Simulation summary

[GGA-PBE] monoclinic Fe₂CoNiB₄ (No. 6), 1 + 1 superlattice: formation energy per atom = -0.4 eV/atom
[GGA-PBEsol] SnPbCSi (Pmm2), 3 + 3 superlattice: D(E) averaged from about 0.4 eV below to about 0.4 eV above EF = 0.222 states/eV per atom
[PET-OMat-S (machine-learned potential)] trigonal Ga₂AlInN₂As₂ (No. 156), 1 + 1 superlattice: C44 = 32.04 GPa
[optB88-vdW] Zn2SeS (Pmn21): volume per atom = 22 Å^3/atom
[DFT-LDA] MoSeTe, 2D sheet, two layers, turned 180°, Te over Se (remark: doubtful): electron affinity (EA) = 5.0 eV
[PBE+D3(BJ)] Bi₂Se₃, 2D sheet, two layers, parallel, Se over Se: VBM depth below vacuum = 5.7 eV
[GGA-PBEsol] Co2Cu2AlIn (P3m1), 2 + 2 superlattice: D(E) averaged from about 0.4 eV below to about 0.4 eV above EF = 0.911 states/eV per atom, spin polarisation near the Fermi level = -52.91 %, largest single-site spin moment (m_max) = 1.494 μ_B
[SCAN] NiAgCu2Al2 (P4mm), 1 + 1 superlattice (remark: doubtful: it includes the strain energy of another functional's geometry): formation energy per atom = -0.3 eV/atom
[r2SCAN+D4] ordered In₀.₅Ga₀.₅Te, 2D sheet, two layers, parallel, Te over a hollow (remark: doubtful): VBM depth below vacuum = 5.1 eV
[PBE+D3(BJ)] ordered GaTe₀.₅Se₀.₅, 2D sheet, two layers, turned 180°, Te over a hollow: lattice parameter a = 3.938 Å, average nearest-neighbor distance ⟨dNN⟩ = 2.518 Å, vertical height h between the lowest and highest atoms = 12.95 Å, centre-to-centre interlayer spacing = 8.044 Å
[revTPSS] cubic CoTa₂ (No. 225) (remark: doubtful: it includes the strain energy of another functional's geometry): formation energy per atom = 0.4 eV/atom
[RPBE+D3] Bi₂Te₂S, 2D sheet, two layers, parallel, Te over S: VBM depth below vacuum = 5.2 eV
[GGA-PBE] CdAlGaS4 (P2), 2 + 2 superlattice: volume per atom = 23 Å^3/atom
[r²SCAN] ZrSnS3Te (P1), 3 + 3 superlattice: electron band mass = 1.33 m_e
[HSE06@PBE] ordered GaSe₀.₅S₀.₅, 2D sheet: theoretical minimum vertical band gap = 3.233 eV
[GGA-PBE] TiSiGe2 (P-4m2): frequency of the highest optical mode at Γ in the computed cell = 320.2 cm⁻¹